DFT results

Compound & Space group & Theory & Formation energy [eV/atom] \\
\hline
tetragonal Y2Mg3 & No. 123 & r²SCAN & -0.10 \\